Computed values

At the r2SCAN+rVV10 level, the reaction O-H* + CoCl2(tmeda) → O-CoCl(tmeda)* + HCl (first ligand exchange; tmeda = tetramethylethylenediamine) on α-cristobalite SiO2(101) with single silanols (one OH per surface Si) at 4.9 per nm² (cell cross-section 1.63 nm² parallel to the surface) (remark: the saddle may be that of another motion) shows a zero-point vibrational contribution to the activation energy out of the adsorbed precursor state of -0.11 eV and a zero-point energy correction to the transition-state energy relative to the separated reactants of -0.11 eV.